Simulation summary

Ta diffusion along the Σ13 (31-40)[0001] symmetric tilt grain boundary in hcp Ru by r²SCAN (remark: this method missed its lab check; may depend on the cell's width) => migration barrier of the Ta interstitial or interstitialcy (along [0001]) 1.54 eV, migration barrier of the Ta interstitial or interstitialcy (along [5-720]) 1.97 eV